Simulation summary

InLiNaSbS4 [P2/m] was studied in PET-OMAD-S (machine-learned potential), where its bulk elastic modulus equals 48 GPa.
Within PET-OMat-S (machine-learned potential), Fe2Pb [P-3m1] is found to have a bulk elastic modulus of 95 GPa.
Within SevenNet-l3i5 (machine-learned potential), the Fe-Pd compound FePd [R-3m] is found to have a bulk elastic modulus of 186 GPa.
the calcium cobalt gold silicide CaCoAuSi2 [I-4m2] was studied in SevenNet-0 (machine-learned potential), where its bulk elastic modulus equals 97 GPa.
the lanthanum silver oxide La3AgO6 [P2/m] (on the lattice of La3CuO6) was studied in r²SCAN, where its bulk elastic modulus equals 145 GPa.
Within GGA-PBEsol, ordered CaIn0.8Al0.2 [P4/mmm] is found to have a bulk elastic modulus of 39 GPa.
BaGd2Se3 [P-3m1] was studied in r²SCAN (remark: not the ground state), where its bulk elastic modulus equals 63 GPa.
Within GGA-PBEsol, LiPd2Sb [Fm-3m] (on the lattice of YPd2Sb) is found to have a bulk elastic modulus of 34 GPa.
Pt2IrNiSi4 [Pm] was studied in MACE-MPA-0 (machine-learned potential), where its bulk elastic modulus equals 190 GPa.
the Nb-Pt compound NbPt7 [Fm-3m] was studied in PET-OMat-S (machine-learned potential), where its bulk elastic modulus equals 239 GPa.
Within MACE-MPA-0 (machine-learned potential), the cerium titanium oxide Ce2TiO6 [P-3m1] is found to have a bulk elastic modulus of 191 GPa.
the niobium molybdenum nitride NbMoN2 [Pmma] was studied in MACE-MPA-0 (machine-learned potential), where its bulk elastic modulus equals 377 GPa.